Calculated properties

When the complex formed by a vacant gallium site and a silicon-for-arsenic substitution in gallium(III) arsenide (GaAs) (charge state -2, C_3v symmetry) is calculated with RPBE at r2SCAN's lattice, the average distance between the defect Si and its 3 neighbouring Ga atoms in a supercell of 64 lattice sites sampled at a single k-point is 2.425 Å.